Calculated properties

DFT (PBEsol) gives W₂SrBaO₈ (I-4m2, tetragonal) (remark: without LO-TO splitting) a highest Γ-point phonon frequency of 954 cm-1.

MACE-MPA-0 (machine-learned potential) predicts that GaNi₇P₂ (I4/mmm, tetragonal) (remark: without LO-TO splitting) has a highest Γ-point phonon frequency of 381 cm-1.

PET-OMat-S (machine-learned potential) predicts that InPdRhY (F-43m, cubic) (remark: without LO-TO splitting) has a highest Γ-point phonon frequency of 172 cm-1.

PET-OMat-S (machine-learned potential) predicts that SrHfSb2 (R-3m) (remark: without LO-TO splitting) has a highest Γ-point phonon frequency of 139 cm-1.

DFT (PBEsol) predicts that Sc2As (P4/nmm) (remark: without LO-TO splitting) has a highest Γ-point phonon frequency of 299 cm-1.

EAM (force field) predicts that Ni₅PdFe₄ (Pmmm, orthorhombic) (remark: without LO-TO splitting) has a highest Γ-point phonon frequency of 289 cm-1.

DFT (PBEsol) gives ordered Mg₀.₈Zn₀.₂Se (R3m, rhombohedral) (remark: without LO-TO splitting) a highest Γ-point phonon frequency of 329 cm-1.

DFT (PBEsol) gives W₂Ca₂N₅ (C2/m, monoclinic) (remark: without LO-TO splitting) a highest Γ-point phonon frequency of 946 cm-1.

rVV10 gives Al₃IrCa₃Si₂ (P-62m, hexagonal) (remark: without LO-TO splitting) a highest Γ-point phonon frequency of 325 cm-1.

MACE-MPA-0 (machine-learned potential) predicts that InSc₄GeC₂ (P-6m2, hexagonal) (remark: without LO-TO splitting) has a highest Γ-point phonon frequency of 456 cm-1.

DFT (PBEsol) predicts that Mg3Ir2RhIn3 (P-62m) (remark: without LO-TO splitting) has a highest Γ-point phonon frequency of 270 cm-1.

PET-MAD-S 1.6 (machine-learned potential) gives InPt₂Ti₂ (P4/mbm, tetragonal) (remark: without LO-TO splitting) a highest Γ-point phonon frequency of 293 cm-1.

PET-OMat-S (machine-learned potential) predicts that GaAu₅Sr (I-4m2, tetragonal) (remark: without LO-TO splitting) has a highest Γ-point phonon frequency of 160 cm-1.

DFT (PBEsol) predicts that Al₂FeMn (Cmcm, orthorhombic) (remark: without LO-TO splitting) has a highest Γ-point phonon frequency of 397 cm-1.

DFT (PBEsol) gives Ni₃CoFe (Cmcm, orthorhombic) (remark: without LO-TO splitting) a highest Γ-point phonon frequency of 289 cm-1.

DFT (PBEsol) gives GaPdRuHf (I-4m2, tetragonal) (remark: without LO-TO splitting) a highest Γ-point phonon frequency of 196 cm-1.

DFT (PBEsol) predicts that AlCu₂Ni (I-4m2, tetragonal) (remark: without LO-TO splitting) has a highest Γ-point phonon frequency of 315 cm-1.

SevenNet-0 (machine-learned potential) predicts that AgNi₂La₂ (P4/mbm, tetragonal) (remark: without LO-TO splitting) has a highest Γ-point phonon frequency of 138 cm-1.

PET-OMat-S (machine-learned potential) gives Al₂InP₂As (P6₃mc, hexagonal) (remark: without LO-TO splitting) a highest Γ-point phonon frequency of 427 cm-1.

MACE-MPA-0 (machine-learned potential) gives NbTaSc₂Ge₂ (P-4m2, tetragonal) (remark: without LO-TO splitting) a highest Γ-point phonon frequency of 221 cm-1.

PET-MAD-S 1.6 (machine-learned potential) gives PdCaGe (P2₁/c, monoclinic) (remark: without LO-TO splitting) a highest Γ-point phonon frequency of 232 cm-1.

DFT (PBEsol) gives Bi₂In₃Sr₂ (C2/m, monoclinic) (remark: without LO-TO splitting) a highest Γ-point phonon frequency of 139 cm-1.

PET-OMat-S (machine-learned potential) gives Ir₄Fe₃Cr (I4/mmm, tetragonal) (remark: without LO-TO splitting) a highest Γ-point phonon frequency of 305 cm-1.

DFT (PBEsol) gives TiVLiSe₄ (Cm, monoclinic) (remark: without LO-TO splitting) a highest Γ-point phonon frequency of 335 cm-1.

DFT (PBEsol) gives Mg₂CaP₂O₈ (P-3, trigonal) (remark: without LO-TO splitting) a highest Γ-point phonon frequency of 1173 cm-1.

r2SCAN meta-GGA gives Ni₃PtCo₂ (Amm2, orthorhombic) (remark: without LO-TO splitting) a highest Γ-point phonon frequency of 274 cm-1.

PET-OMat-S (machine-learned potential) predicts that CuIr₂Sr₂Si₃ (Amm2, orthorhombic) (remark: without LO-TO splitting) has a highest Γ-point phonon frequency of 398 cm-1.

PET-OMat-S (machine-learned potential) predicts that Ti4CoSn (P4/mcc) (remark: without LO-TO splitting) has a highest Γ-point phonon frequency of 290 cm-1.

DFT (PBEsol) gives Al₃InAsSb₃ (Cm, monoclinic) (remark: without LO-TO splitting) a highest Γ-point phonon frequency of 343 cm-1.

PET-MAD-S 1.6+D3(BJ) (machine-learned potential) gives CsK2At3 (P-3m1) (remark: without LO-TO splitting) a highest Γ-point phonon frequency of 126 cm-1.

DFT (PBEsol) gives Cu₄Pt₅Co (P4/mmm, tetragonal) (remark: without LO-TO splitting) a highest Γ-point phonon frequency of 258 cm-1.

PET-OMat-S (machine-learned potential) predicts that Sn₂Pb₂SSe₃ (P4mm, tetragonal) (remark: without LO-TO splitting) has a highest Γ-point phonon frequency of 180 cm-1.